Calculated properties

| compound | system | theory | remark | log10 of an upper bound on the high-pressure rate constant in s⁻¹ at 200 °C | log10 of an upper bound on the high-pressure rate constant in s⁻¹ at 300 °C |
|---|---|---|---|---|---|
| gas-phase reaction Ni(CO)3(CNMe) → Ni(CO)3 + CNMe | CNMe: methyl isocyanide | a collision-limit estimate on ωB97M(2)//PBE0-D3(BJ) | not checked against measurements | -1.8 | 1.6 |